Computed values

rhombohedral AlB₃P₂As₂ (R3m), Al(As)⁰ (4-fold site), 32-atom cell, chemical potentials of the pure elements / DFT (r2SCAN) (remark: doubtful: it includes the strain energy of another functional's geometry) / formation energy: 1.97 eV